Simulation summary

crystal & symmetry & system & theory & remark & isotropic ¹⁷⁷Hf hyperfine coupling a [MHz] & axial ¹⁷⁷Hf hyperfine coupling b (A∥ = a + 2b) [MHz] \\
\hline
HfO2 & Pca21 & F on O's site next to La on Hf's site, charge +1, spin 1/2, on the O site with 3 Hf at a mean 2.10 Å, about C1 symmetry, nucleus: Hf with 7 O at 2.03 to 2.26 Å, 4.01 Å from the atom with the most spin & PBEsol on HSE06 geometries & a lower, rearranged state exists; the electron may be partly the host's own; the isotropic part lacks core polarization & 7.71 & 5.22 \\